{"compound": "amorphous InGaZnO_x (In/Ga/Zn molar ratio 1/1/2)", "system": "O atom (bonded to 3 In and 1 Zn; 3.00 Å from the defect) at an O vacancy (charge +2; the missing O was bonded to 4 Zn; nearest metals Zn at 1.9 Å, Zn at 2.2 Å, Zn at 2.4 Å, Zn at 2.7 Å and Zn at 2.9 Å)", "method": "r²SCAN", "remark": "such values missed their lab check; a learned potential made the glass", "electric quadrupole coupling constant C_Q of the O-17 nucleus [MHz]": 0.92, "EFG asymmetry parameter η": 0.70}